{"formula": "Ti₅Sn₃B", "sg": "P6₃/mcm, no. 193", "xc": "r²SCAN", "distance between the nearest titanium and boron atoms [Å]": 2.27, "nearest-neighbour spacing d(Ti–Ti) [Å]": 2.71, "distance between the nearest titanium and tin atoms [Å]": 2.80}